First-principles data

r2SCAN gives substitutional Si on the Sc sublattice at the Σ3 (112)/[1-10] STGB in L1_2 Al3Sc (most stable site, solute coverage of 1 atom per 1.64 nm²) a shortest Si-Al distance from the solute of 2.79 Å, a shortest Si-Sc distance from the solute of 2.80 Å, a Bader charge of the Si solute of -1.44 e and a Voronoi volume of the Si solute of 18.4 Å³.